First-principles data

Compound, Symmetry, Method, V/N [A^3/atom]
monoclinic GeSiO4, P21/c, SevenNet-l3i5 (machine-learned potential), 9
orthorhombic ZnCd3S3Se, Amm2, PBE+D3, 25
orthorhombic NbWMoReS8, Pmm2, LDA, 17
V3Bi2, R-3m, PBEsol, 19